Computed values

| crystal | symmetry | theory | remark | result |
|---|---|---|---|---|
| HfTi4ZrN6 | P4/mmm | PBEsol | without LO-TO splitting | maximum zone-center phonon frequency (no LO-TO splitting) 615 cm-1 |
| AuBiO4 | I-4 | PET-MAD-S 1.6 (machine-learned potential) | - | frequency of the lowest Γ-point optical mode (negative values denote imaginary frequencies) 128.9 cm-1 |